Within DFT (PBEsol), Ni9Al2Ge [P4/mmm] (+1.5% biaxial strain in the (100) plane) is found to have a net magnetization of 0.12 μB per atom.